DFT results

| Crystal | Symmetry | Case | Theory | Remark | Result | measured |
|---|---|---|---|---|---|---|
| orthorhombic Cr₂FeAl | Immm | - | SevenNet-0 (machine-learned potential) | - | shear modulus (Hill average) 73.89 GPa; Young's modulus (Hill average) 196.5 GPa; Poisson's ratio (Hill average) 0.330; longitudinal speed of sound in a polycrystal 6.624 km/s; transverse speed of sound in a polycrystal 3.337 km/s; elastic Debye temperature 490.9 K | - |
| orthorhombic Ta₂SiGe₃ | Amm2 | - | SCAN | doubtful: it includes the strain energy of another functional's geometry | formation energy -0.2 eV per atom | - |
| monoclinic Co₂Ni₂In₂BiSb | Pm | SL with (m, n) = (1, 1) | r2SCAN | - | density of states within about 0.4 eV of the Fermi level 0.676 states/eV per atom | - |
| Rb2CuAuC4 | P4/mmm | 1 + 1 superlattice | AM05 | - | electron effective mass 0.44 electron masses | - |
| zeta-Nb₄C₃ | - | - | r2SCAN | - | density 7.742 g/cm³; mean distance to the nearest neighbour 2.203 Å; lattice constant a 3.152 Å; mean distance from Nb to its 3 nearest neighbours 2.205 Å | a = 3.14, c = 30.1 Å (laitakarite type) |
| monoclinic NaLiTi₂S₄ | P2/m | SL with (m, n) = (1, 1) | PBEsol | - | volume 17 Å³ per atom | - |
| AlB2-type yttrium diboride | - | - | r2SCAN | - | bulk modulus 167 GPa | - |
| tetragonal barium dioxide | I4/mmm | - | r2SCAN | - | hole mass (harmonic mean over directions) 2.867 m_e | - |